am-InGaZnO4, Zn atom (bonded to 4 O; to 5 O without the defect; 3.92 Å from the defect) at an O vacancy (charge 0; the missing O was bonded to 2 In, 1 Ga and 1 Zn; nearest metals In at 1.9 Å, Zn at 2.0 Å, Ga at 2.0 Å, In at 2.1 Å and Zn at 3.3 Å) / DFT (r2SCAN) (remark: such values missed their lab check; a learned potential made the glass) / ⁶⁷Zn C_Q: 42.4 MHz / asymmetry parameter of the nuclear quadrupole interaction: 0.18